Computed values

- CuPt6Zr (P4/mmm, tetragonal), V_Zr (q = 0), cell size N_atoms = 32: r2SCAN average nearest-neighbor outward relaxation at the defect site -0.049 angstrom, maximum host-atom displacement Δr_max 0.068 angstrom
- InMn4Zr (F-43m, cubic), Sc_Zr, 1 of 4 replaced: r2SCAN unit-cell parameter a 7.480 angstrom, average bond length at the dopant site (16 nearest neighbors) 3.146 angstrom, change in cell volume per atom 0.377 %